Calculated properties

Al4Ga2N3P3 (space group P3m1), neutral nitrogen vacancy (V_{N}) (site 1 of 3), 48-atom cell, from the pure elements by mBEEF (remark: doubtful: it includes the strain energy of another functional's geometry) -> formation energy 4.27 eV
In4ZrSc5 (space group P4/mmm), neutral indium on the zirconium site (In_{Zr}), 40-atom cell, from the pure elements by DFT-r2SCAN -> formation energy -0.74 eV
NiCs2BrCl5 (space group I4mm) by DFT-r2SCAN -> heat of formation -1.40 eV per atom
Ni4PtSc5 (space group P4/mmm) by WC -> density of states within about 0.2 eV of the Fermi energy 0.712 states/eV per atom
CoAl3Mo2Ti6 (space group Cmmm) by DFT-r2SCAN -> V/N 15.6 Å3/atom
Sb4Se3Te3 (space group Cm) by HSE06+D3(BJ) -> calculated band gap 0.37 eV; vs expt.: Sb2Se1.5Te1.5 (alloy): optical gap = 0.09 eV (optical properties)
Sc4InC2S (space group P-6m2), neutral N interstitial, 32-atom cell by DFT-r2SCAN -> density of states within about 0.4 eV of the Fermi energy 0.279 states/eV per atom
Pb4CuMg7 (space group Imm2), middle pair by DFT-HSE06 -> density of states within about 0.4 eV of the Fermi energy 0.181 states/eV per atom